amorphous InZnO_x (In/Zn = 1/2), In atom (bonded to 5 O; to 6 O without the defect; 3.68 Å from the defect) at interstitial H (charge -1; as H on metal; nearest metals Zn at 1.6 Å, Zn at 1.8 Å, Zn at 2.5 Å, In at 2.9 Å and Zn at 3.3 Å) / HSE06 on r2SCAN geometries (remark: such values missed their lab check, which had only other elements; a learned potential made the glass; usually not the lowest form at this charge) / ¹¹⁵In quadrupolar coupling constant C_Q: 292 MHz
vapor-phase ligand metathesis of YCl3 with AlH(CH3)2 giving YHCl2 and Al(CH3)2Cl / ωB97X-D3(BJ) / molar reaction entropy ΔrS at T = 298 K and p = 1 bar: 13.0 J/(mol K) / change in zero-point energy on reaction: -2.7 kJ/mol
titanium carbosilicide (Ti3SiC2) (P6_3/mmc, no. 194), vanadium diffusion via vacancies, replacing silicon, with a silicon-site vacancy as its partner / PBEsol on r2SCAN geometries (remark: not checked against measurements; activation energies built on it missed their lab check) / in-plane migration barrier, (001) plane: 0.90 eV / peak energy of the highest impurity–vacancy exchange step, measured from the most strongly bound impurity–vacancy pair: 0.90 eV
hydroxylated monoclinic HfO2(001) surface (7.6 bridging OH/nm²), surface Hf atom (bonded to 6 O, and to F of the adsorbate; 1.2 Å below the adsorbate-free surface's top heavy atom) beside intact adsorbed SiF4, adsorbed at a surface density of 0.95 × 10¹⁴ per cm² / HSE06 ΔSCF on r2SCAN+rVV10 geometries (remark: its lab check passed, but had no case like this; its calibration, in a metal, may not carry over; less sure for a transition metal in a compound) / Hf 4f7/2 core ionization energy (relative to the vacuum level of the surface with no adsorbate, calibrated using one experimental peak): 21.78 eV
interstitial Hf in amorphous Ru50Ti50, relaxed from the largest voids, site-averaged / PBEsol on r2SCAN geometries (remark: not checked against measurements; a learned potential made the glass) / E_sol vs. bulk Hf: -0.38 eV / solution energy at the easiest hop's saddle against bulk Hf: 0.80 eV
densified non-crystalline SiO2, reaction Si-O + NH3 → Si-NH2 + H-O of one molecule with one Si-O bond, for one representative 1.61 Å Si–O bond, attacked Si coordinated by 4 O, leaving O by 2 Si, Si–O–Si angle 148° / PBE0-D3(BJ) on r2SCAN+rVV10 geometries (remark: the glass is a bond-switching model; a higher saddle may lie on the way) / calculated Γ-point band gap of the cell at the transition state: 7.01 eV
gas-phase reaction Mo(CH2CHCH2)Cp(CO)2 + SiCl4 ⟶ MoCpCl(CO)2 + SiCl3CH2CHCH2 / transition-state theory with Eckart tunneling on PW6B95-D3(BJ)//ωB97X-D3(BJ) (remark: not checked against measurements; part of the path wasn't followed, so the barrier may be higher) / decadic logarithm of the reaction rate constant in cm³ per molecule per second at 100 °C in the high-pressure limit: -38.6 / decadic logarithm of the reaction rate constant in cm³ per molecule per second at 200 °C in the high-pressure limit: -33.7 / decadic logarithm of the reaction rate constant in cm³ per molecule per second at 300 °C in the high-pressure limit: -30.5 / decadic logarithm of the reaction rate constant in cm³ per molecule per second at 400 °C in the high-pressure limit: -28.3
the reaction CH3CH(CH3)OH* → CH3C(CH3)OH* + H* on Rh(111) precovered with 9.9 F per nm², 1.01 nm² cell / harmonic transition-state theory on RPBE//rev-vdW-DF2 (remark: the barrier may be too high, as the path starts above the reactants' lowest state; any barrier to entering the layer is left out; only an estimate, as no saddle converged; may be too fast, as any rise to the separated fragments isn't counted) / log₁₀ of the reaction probability per gas-surface collision at 300 °C, without blocking by the layer: -15.2
β-Si3N4(0001) functionalized with NH2 at 6.0/nm² and NH at 6.0/nm², band of the twist of NH2 bonded to Hf and Si (mixed with the wag of NH2 bonded to Hf and Si; the higher in wavenumber of 2 such; one mode per cell) at the reacting site before the step N-HfCl2(NH2)* + NH3 → N-HfCl(NH2)2* + HCl (earlier: HfCl4 binds at N-H and loses Cl as HCl, then NH3 replaces the grafted group's Cl with NH2, releasing HCl), 1.5 nm² per periodic cell / r2SCAN+rVV10 (remark: such values missed their lab check in r2SCAN+rVV10) / harmonic wavenumber: 1098 cm^-1
tetragonal perovskite lead(II) titanate, As on the O site (As_O), Wyckoff 1b site, 1-fold coordinated by Ti, mean neighbour distance 1.76 Å / DD-RSH-CAM (remark: an unsure finite-size correction; this method missed its lab check) / (7+/5+) CTL above the VBM: 0.92 eV / (7+/5+) CTL below the CBM: 2.94 eV
monoclinic-phase Hf0.5Zr0.5O2 (P21/c) with 6.25% of anion sites occupied by Se, fully relaxed, single Hf16Zr16O60Se4 SQS / r2SCAN+rVV10 / β: 98.8 deg / volume per cation site: 35.71 Å³
cubic diamond (carbon), Sn–vacancy pair (Sn_C–Va_C), charge +1, spin 1/2, about C2h symmetry, nucleus: C with 4 C at 1.54 to 1.55 Å, 2.41 Å from the atom with the most spin, mean of 2 alike / DFT-HSE06 / smallest-magnitude principal value of the ¹³C hyperfine tensor: 9.63 MHz / intermediate-magnitude principal value of the ¹³C hyperfine tensor: 9.80 MHz / ¹³C hyperfine principal value Azz (largest in magnitude): 17.4 MHz / core-polarization contribution to the ¹³C isotropic hyperfine coupling constant: -2.50 MHz